Fe₄CoAl₅ in P4/mmm, No. 123; PBEsol+DMFT; largest lasting moment of a d shell in the paramagnet 0.597 μB; largest instantaneous moment of a d shell 1.730 μB
Ti₆C₂O in P4₂/mnm, No. 136, boron incorporated on the carbon sublattice, 25% B doping; PBEsol+DMFT; largest lasting moment of a d shell in the paramagnet 0.113 μB; largest instantaneous moment of a d shell 1.595 μB
TiVRuSn in F-43m; PBEsol+DMFT; largest lasting moment of a d shell in the paramagnet 2.584 μB; largest instantaneous moment of a d shell 2.942 μB
V₆AlGe in Pm3̄, No. 200, neutral germanium vacancy, supercell size: 32 atoms; PBEsol+DMFT; largest lasting moment of a d shell in the paramagnet 0.477 μB; largest instantaneous moment of a d shell 1.954 μB
Ti₃VO₈ in P2/m, No. 10; PBEsol+DMFT; largest lasting moment of a d shell in the paramagnet 0.981 μB; largest instantaneous moment of a d shell 1.544 μB
MnB2 in P6/mmm; PBEsol+DMFT (remark: not the ground state); largest lasting moment of a d shell in the paramagnet 1.515 μB; largest instantaneous moment of a d shell 2.299 μB
TiW7 in P4/mmm, V substituting for Ti, 1 in 4; PBEsol+DMFT; largest lasting moment of a d shell in the paramagnet 0.074 μB; largest instantaneous moment of a d shell 1.778 μB
V2GaC in P63/mmc, Br substituting for C, 1 in 8; PBEsol+DMFT; largest lasting moment of a d shell in the paramagnet 0.326 μB; largest instantaneous moment of a d shell 1.854 μB
CrCl2I in Cmcm; PBEsol+DMFT (remark: not the ground state); largest lasting moment of a d shell in the paramagnet 3.129 μB; largest instantaneous moment of a d shell 3.306 μB
BiFeO₃ in R3̄c, No. 167; PBEsol+DMFT; largest lasting moment of a d shell in the paramagnet 4.666 μB; largest instantaneous moment of a d shell 4.697 μB
MnFe4Ni15 in P4/mmm; PBEsol+DMFT; largest lasting moment of a d shell in the paramagnet 3.508 μB; largest instantaneous moment of a d shell 3.673 μB
VPd₃Te₈ in C2/m, No. 12, phosphorus incorporated on the tellurium sublattice (site 1 of 3), sublattice concentration 1/24; PBEsol+DMFT (remark: not the ground state); largest lasting moment of a d shell in the paramagnet 2.164 μB; largest instantaneous moment of a d shell 2.636 μB
FeSn, film with its surfaces parallel to the (101̄1) planes, roughly 8 Å in thickness, outermost Sn sites occupied by Pb; PBEsol+DMFT; largest lasting moment of a d shell in the paramagnet 2.075 μB; largest instantaneous moment of a d shell 2.456 μB
Pt₄Ni₅, film with its surfaces parallel to the (100) planes, roughly 8 Å in thickness, a {110} face of the cubic parent, outermost nickel substituted with iron; PBEsol+DMFT; largest lasting moment of a d shell in the paramagnet 2.885 μB; largest instantaneous moment of a d shell 3.017 μB
K₂H₂MnOF₅ in P2₁/m, No. 11, sulfur incorporated on the oxygen sublattice, sublattice concentration 1/4; PBEsol+DMFT (remark: not the ground state); largest lasting moment of a d shell in the paramagnet 3.920 μB; largest instantaneous moment of a d shell 3.969 μB
Nb₄MoGe₃ in C2/c, No. 15; PBEsol+DMFT; largest lasting moment of a d shell in the paramagnet 0.102 μB; largest instantaneous moment of a d shell 1.754 μB